Calculated properties

With r2SCAN meta-GGA, we obtain for rock-salt cadmium(II) oxide a TO phonon at Γ of 264 cm⁻¹. In experiments on it, the zone-centre TO phonon is 270 cm⁻¹ (cubic).
With BEEF-vdW, we obtain for zinc-blende gallium(III) nitride (space group F-43m, cubic) a TO phonon at Γ of 512 cm⁻¹. Experiment gives it a zone-centre TO phonon of 555 cm⁻¹ (zincblende, 298 K, Raman).
With B3LYP, we obtain for B1 calcium sulphide a TO phonon at Γ of 210 cm⁻¹. Measurements on it find a zone-centre TO phonon of 229 cm⁻¹.
With OFR2, we obtain for zinc-blende gallium antimonide a TO phonon at Γ of 226 cm⁻¹. Experiment gives GaSb (F-43m) a zone-centre TO phonon of 224 cm⁻¹ (sphalerite, 298 K).
With r2SCAN+D3, we obtain for Ag2WO4 (silver tungsten oxide) (space group Pnn2, orthorhombic) (remark: the highest polar mode's) a TO phonon at Γ of 890 cm⁻¹.
Calculations on zero-dimensional perovskite tetracesium lead hexabromide with HSEsol (remark: the highest polar mode's) yield a TO phonon at Γ of 106 cm⁻¹.
With r2SCAN+rVV10, we obtain for C (carbon) (space group Fd-3m, cubic) a TO phonon at Γ of 1326 cm⁻¹ and a LO phonon at Γ of 1326 cm⁻¹. In the lab, C (Fd-3m) shows a zone-centre TO phonon of 1332 cm⁻¹ (diamond, 300 K, Raman) and a zone-centre LO phonon of 39.9 THz (diamond, 300 K, degenerate TO/LO mode, Raman spectroscopy).
Calculations on YAG (yttrium aluminum garnet) (space group Ia-3d, cubic) with r2SCAN0 (remark: the highest polar mode's) yield a TO phonon at Γ of 811 cm⁻¹.
With BEEF-vdW, we obtain for rock-salt magnesium sulphide a TO phonon at Γ of 218 cm⁻¹. When it is measured, the zone-centre TO phonon is 237 cm⁻¹ (NaCl type).
Calculations on T′-neodymium cuprate (space group I4/mmm, tetragonal) with HSE06+D3 (remark: the highest polar mode's) yield a TO phonon at Γ of 536 cm⁻¹.
With DFT-LDA, we obtain for Cs2HfF6 (cesium hexafluorohafnate) (space group P-3m1, trigonal) (remark: the highest polar mode's) a TO phonon at Γ of 481 cm⁻¹.
Calculations on TbPO4 (terbium orthophosphate) (space group I41/amd, tetragonal) with r2SCAN0 (remark: the highest polar mode's) yield a TO phonon at Γ of 1097 cm⁻¹.
Calculations on Ta3N5 (space group Cmcm) with r2SCAN+rVV10 (remark: the highest polar mode's) yield a TO phonon at Γ of 860 cm⁻¹.
Calculations on rock-salt europium monosulfide with AM05 yield a TO phonon at Γ of 216 cm⁻¹. As measured, it has a zone-centre TO phonon of 178 cm⁻¹ (300 K).
With revPBE, we obtain for rock-salt potassium fluoride a TO phonon at Γ of 141 cm⁻¹. In the lab, KF (Fm-3m) shows a zone-centre TO phonon of 190 cm⁻¹ (cubic).
With r2SCAN0, we obtain for anatase (titania) (remark: the highest polar mode's) a TO phonon at Γ of 443 cm⁻¹.
Calculations on B1 lead sulphide with r2SCAN-L yield a TO phonon at Γ of 40.4 cm⁻¹. Measurements on it find a zone-centre TO phonon of 64.9 cm⁻¹ (infrared absorption maximum).
With RPBE, we obtain for orthorhombic aluminum tungstate (remark: the highest polar mode's) a TO phonon at Γ of 999 cm⁻¹.
With RPBE, we obtain for cubic ZrO2 (space group Fm-3m) a TO phonon at Γ of 197 cm⁻¹. As measured, ZrO2 (Fm-3m) has a zone-centre TO phonon of 354 cm⁻¹ (fluorite).
Calculations on wurtzite cadmium(II) sulfide with r2SCAN meta-GGA (remark: the highest polar mode's) yield a TO phonon at Γ of 231 cm⁻¹. As measured, it has a zone-centre TO phonon of 240 cm⁻¹.
Calculations on Bi2MnTe4 (space group R-3m) with revPBE+D3 (remark: D3 may have made this false; the highest polar mode's) yield a TO phonon at Γ of 156 cm⁻¹.
Calculations on rock-salt thulium monotelluride (4f states included as valence states) with PBE+U yield a TO phonon at Γ of 100 cm⁻¹. When TmTe (Fm-3m) is measured, the zone-centre TO phonon is 115 cm⁻¹ (IR reflectivity).
With r2SCAN+U, we obtain for CuAs2O4 (space group P42/mbc) (remark: the highest polar mode's) a TO phonon at Γ of 751 cm⁻¹.
Calculations on c-boron arsenide with MS2 yield a TO phonon at Γ of 717 cm⁻¹. When it is measured, the zone-centre TO phonon is 695 cm⁻¹ (zinc blende, Raman scattering).
With PET-OMat, harmonic, on a structure that the potential relaxed and DFT didn't, we obtain for TlCl (space group Pm-3m) (remark: too near zero to be told from an imaginary frequency) a TO phonon at Γ of 17.1 cm⁻¹. Experimentally, TlCl (Pm-3m) has a zone-centre TO phonon of 63 cm⁻¹ (infrared reflectivity oscillator fit).
Calculations on ilmenite nickel titanium oxide with PBEsol+U, on the crystal relaxed again in that, with a U of 6.2 eV on Ni (remark: the highest polar mode's) yield a TO phonon at Γ of 677 cm⁻¹.
With PBE+D3, we obtain for rock-salt titanium mononitride (space group Fm-3m, cubic) a TO phonon at Γ of 538 cm⁻¹.
With DFT (PBEsol), we obtain for spinel ZnCr2S4 (space group Fd-3m) (remark: the highest polar mode's) a TO phonon at Γ of 380 cm⁻¹.
With B3LYP, we obtain for scheelite strontium tungstate (remark: the highest polar mode's) a TO phonon at Γ of 801 cm⁻¹.
With rVV10, we obtain for Mg2Si (magnesium silicide) (space group Fm-3m, cubic) a TO phonon at Γ of 266 cm⁻¹. In the lab, it shows a zone-centre TO phonon of 271 cm⁻¹ (300 K, dispersive Fourier reflection spectroscopy).
With HSEsol, we obtain for B1 silver monofluoride a TO phonon at Γ of 181 cm⁻¹. Experiment gives it a zone-centre TO phonon of 5.1 THz, or 170 cm⁻¹ (NaCl structure).
Calculations on PbF2 (space group Fm-3m) with DFT (PBE) yield a TO phonon at Γ of 93.9 cm⁻¹. As measured, it has a zone-centre TO phonon of 106 cm⁻¹ (fluorite, 298 K).